First-principles data

1. HfNiRu₂B in P4/mmm, tetragonal, Mössbauer hyperfine parameters of 99Ru: DFT (r2SCAN) isomer shift against Ru metal (Ru) -0.23 mm/s, quadrupole coupling (Ru) 0.69 mm/s, field gradient Vzz (Ru) 8.92 ×10²¹ V/m², field gradient's asymmetry (Ru) 0.59
2. Y₃Ru in Cmcm, orthorhombic, Mössbauer hyperfine parameters of 99Ru: DFT (r2SCAN) isomer shift against Ru metal (Ru) 0.21 mm/s, quadrupole coupling (Ru) -0.39 mm/s, field gradient Vzz (Ru) -5.07 ×10²¹ V/m², field gradient's asymmetry (Ru) 0.45
3. ScNi₂RuC in P4/mmm, tetragonal, Mössbauer hyperfine parameters of 99Ru: DFT (r2SCAN) isomer shift against Ru metal (Ru) -0.24 mm/s, quadrupole coupling (Ru) -0.60 mm/s, field gradient Vzz (Ru) -7.70 ×10²¹ V/m², field gradient's asymmetry (Ru) 0.00
4. CoRuGaGe in F-43m, 99Ru Mössbauer spectrum: DFT (r2SCAN) isomer shift against Ru metal (Ru) -0.51 mm/s, quadrupole coupling (Ru) 0.05 mm/s, field gradient Vzz (Ru) 0.65 ×10²¹ V/m², field gradient's asymmetry (Ru) 0.00
5. Ti2V3Ru in P63/mmc, 99Ru Mössbauer spectrum: DFT (r2SCAN) isomer shift against Ru metal (Ru) 0.41 mm/s, quadrupole coupling (Ru) 1.10 mm/s, field gradient Vzz (Ru) 14.2 ×10²¹ V/m², field gradient's asymmetry (Ru) 0.00
6. SrRu₂O₈ in C2/c, monoclinic, Mössbauer hyperfine parameters of 99Ru: DFT (r2SCAN) isomer shift against Ru metal (Ru) 0.75 mm/s, quadrupole coupling (Ru) 0.25 mm/s, field gradient Vzz (Ru) 3.22 ×10²¹ V/m², field gradient's asymmetry (Ru) 0.69
7. BaMoRuP₂ in I-4m2, tetragonal, Mössbauer hyperfine parameters of 99Ru: DFT (r2SCAN) isomer shift against Ru metal (Ru) -0.41 mm/s, quadrupole coupling (Ru) 0.58 mm/s, field gradient Vzz (Ru) 7.44 ×10²¹ V/m², field gradient's asymmetry (Ru) 0.00
8. LaRuIn₄ in Cmcm, orthorhombic, Mössbauer hyperfine parameters of 99Ru: DFT (r2SCAN) isomer shift against Ru metal (Ru) -0.49 mm/s, quadrupole coupling (Ru) -0.26 mm/s, field gradient Vzz (Ru) -3.39 ×10²¹ V/m², field gradient's asymmetry (Ru) 0.82
9. CaRuO₃ in P6₃22, hexagonal, Mössbauer hyperfine parameters of 99Ru: DFT (r2SCAN) isomer shift against Ru metal (Ru) -0.25 mm/s, quadrupole coupling (Ru) 0.23 mm/s, field gradient Vzz (Ru) 2.92 ×10²¹ V/m², field gradient's asymmetry (Ru) 0.08
10. Ru2O5 in C2/c, 99Ru Mössbauer spectrum: DFT (r2SCAN) isomer shift against Ru metal (Ru) 0.03 mm/s, quadrupole coupling (Ru) 0.22 mm/s, field gradient Vzz (Ru) 2.84 ×10²¹ V/m², field gradient's asymmetry (Ru) 0.84
11. Y₂RuIr₃P₄ in P-4m2, tetragonal, Mössbauer hyperfine parameters of 99Ru: DFT (r2SCAN) isomer shift against Ru metal (Ru) -0.53 mm/s, quadrupole coupling (Ru) -0.44 mm/s, field gradient Vzz (Ru) -5.70 ×10²¹ V/m², field gradient's asymmetry (Ru) 0.00
12. CeRuIn₅ in P4/mmm, tetragonal, Mössbauer hyperfine parameters of 99Ru: DFT (r2SCAN) isomer shift against Ru metal (Ru) -0.58 mm/s
13. Ca₂RuGe₂ in C2/m, monoclinic, Mössbauer hyperfine parameters of 99Ru: DFT (r2SCAN) isomer shift against Ru metal (Ru) -0.41 mm/s, quadrupole coupling (Ru) -0.25 mm/s, field gradient Vzz (Ru) -3.17 ×10²¹ V/m², field gradient's asymmetry (Ru) 0.40
14. AgCu₂RuF₈ in P-1, triclinic, Mössbauer hyperfine parameters of 99Ru: DFT (r2SCAN) isomer shift against Ru metal (Ru) -0.72 mm/s, quadrupole coupling (Ru) -1.46 mm/s, field gradient Vzz (Ru) -18.9 ×10²¹ V/m², field gradient's asymmetry (Ru) 0.38
15. La8Ni2Ru in C2/m, 99Ru Mössbauer spectrum: DFT (r2SCAN) isomer shift against Ru metal (Ru) 0.35 mm/s, quadrupole coupling (Ru) -0.17 mm/s, field gradient Vzz (Ru) -2.17 ×10²¹ V/m², field gradient's asymmetry (Ru) 0.50
16. Fe₂RuGa in P4/mmm, tetragonal, Mössbauer hyperfine parameters of 99Ru: DFT (r2SCAN) isomer shift against Ru metal (Ru) -0.35 mm/s, quadrupole coupling (Ru) -0.67 mm/s, field gradient Vzz (Ru) -8.64 ×10²¹ V/m², field gradient's asymmetry (Ru) 0.00